First-principles data

compound & symmetry & case & theory & remark & result & experiment \\
\hline
SiP & - & Al-on-Si substitution in a sheet, 1 out of 32 & LDA & doubtful & net spin magnetization integrated over the cell 0.423 Bohr magnetons; largest single-site spin moment (m$_{max}$) 0.024 Bohr magnetons & - \\
ScInGaAlO6 & R3 & - & MS0 & - & excess enthalpy over a mechanical mixture of R$\bar{3}$ In$_2$GaAlO$_6$ and R$\bar{3}$ Sc$_2$GaAlO$_6$ 6.086 meV/atom & - \\
Pt3Pd2Zn4 & P-3m1 & (11-20) surface, 8.5 Å film & r2SCAN+rVV10+SOC & - & E$_{vac}$ − E$_F$ 4.98 eV & - \\
La$_2$Ni$_2$Au & Cmmm & (100) surface, thickness t = 7.8 Å & GGA-PBEsol & - & DOS within ~0.2 eV of E$_F$ 0.809 states/eV per atom & - \\
cotunnite-type MnF$_2$ & Pnma & - & HSEsol & not the ground state & calculated VBM–CBM gap 4.34 eV & MnF2 (phase not stated): band gap 9.9 eV (polymorph uncertain) \\
TiCoNiZn & F-43m & neutral Zn vacancy, 32-atom cell, from the pure elements & LDA & doubtful: it includes the strain energy of another functional's geometry & formation energy E$_f$ 2.92 eV & - \\
Ca$_2$Rh & Fm$\bar{3}$m & Pb-on-Rh substitution, 1 out of 16 & HSE12s & - & DOS within ~0.4 eV of E$_F$ 0.458 states/eV per atom & - \\
CoTi$_2$S$_4$ & C2/m & - & PBEsol+DMFT & - & highest long-lived on-site d-electron moment in the paramagnetic (PM) phase 0.626 Bohr magnetons; largest instantaneous d-shell magnetic moment 1.535 Bohr magnetons; quasiparticle mass renormalization 1.753 & - \\